* trigonal VMo2SiC4 (space group P3m1): DFT (PBEsol) min. optical phonon freq. at Γ (imag. as negative) 113.9 1/cm, 300 K lattice-scattering resistivity in the basal plane 62.48 uOhm cm, c-axis resistivity due to electron-phonon scattering at 300 K 357.1 uOhm cm, electron-phonon interaction constant lambda 0.746, mean free path of electrons at 300 K 3.058 nm
* orthorhombic Ga2SSe2 (space group Imm2): DFT (PBEsol) min. optical phonon freq. at Γ (imag. as negative) 79.06 1/cm, relative permittivity εr (electronic contribution, averaged over directions) 7.482, polarization-averaged long-wavelength refractive index 2.735
* monoclinic Zr6Al2GaC3 (space group C2/m), -1% (001) biaxial strain: PET-OMAD-S (machine-learned potential) min. optical phonon freq. at Γ (imag. as negative) 94.12 1/cm
* CuSiP2 (space group I-42d), on the lattice of CuGeP2: DFT (r2SCAN) min. optical phonon freq. at Γ (imag. as negative) 113.7 1/cm
* monoclinic SnPtO4 (space group P2/m): AM05 min. optical phonon freq. at Γ (imag. as negative) 158.5 1/cm
* trigonal ZnCd2Hg3Te6 (space group P3m1): DFT (PBEsol) min. optical phonon freq. at Γ (imag. as negative) 16.14 1/cm, average κL at 300 K 1.551 W m-1 K-1, isotropic average of the lattice thermal conductivity tensor at 300 K in the absence of isotopic disorder 1.559 W m-1 K-1
* hexagonal dimanganese nitride (Mn2N) (space group P63/mmc): MACE-MPA-0 (machine-learned potential) min. optical phonon freq. at Γ (imag. as negative) 103.3 1/cm
* rhombohedral AuCNS (space group R3m): DFT (PBEsol) min. optical phonon freq. at Γ (imag. as negative) -69.57 1/cm, relative permittivity εr (electronic contribution, averaged over directions) 5.400, polarization-averaged long-wavelength refractive index 2.324
* orthorhombic ZnAlB4 (space group Immm): SevenNet-l3i5 (machine-learned potential) min. optical phonon freq. at Γ (imag. as negative) -152.9 1/cm
* rhombohedral CaCuAl4Ge2 (space group R-3m), at the lattice parameters of CaAuAl4Ge2: PET-OMat-S (machine-learned potential) min. optical phonon freq. at Γ (imag. as negative) 66.12 1/cm
* monoclinic ordered Zr0.5Ti0.5S2 (space group P2/m): r2SCAN+D3(BJ) min. optical phonon freq. at Γ (imag. as negative) 72.47 1/cm
* monoclinic In2SnBi2 (space group C2/m), +0.5% (100) biaxial strain: DFT (r2SCAN) min. optical phonon freq. at Γ (imag. as negative) 12.86 1/cm
* tetragonal BaCd2AuZn (space group I4mm): DFT (PBEsol) min. optical phonon freq. at Γ (imag. as negative) 61.25 1/cm, 300 K lattice-scattering resistivity in the basal plane 23.77 uOhm cm, c-axis resistivity due to electron-phonon scattering at 300 K 28.45 uOhm cm, electron-phonon interaction constant lambda 0.608, mean free path of electrons at 300 K 5.588 nm
* cubic NiZnGaAl (space group F-43m): DFT (PBEsol) min. optical phonon freq. at Γ (imag. as negative) 77.07 1/cm
* PtS (space group P42/mmc), +0.75% shear strain between [110] and [001]: DFT (PBEsol) min. optical phonon freq. at Γ (imag. as negative) 107.8 1/cm
* Cd3STe2 (space group Imm2), -3% biaxial strain in the (001) plane: AM05 min. optical phonon freq. at Γ (imag. as negative) 32.99 1/cm